First-principles data

Ge7Si5 (P3m1), As substituting for Si (site 2 of 5), 1 in 15 / DFT (PBE) / substitutional energy 0.5 eV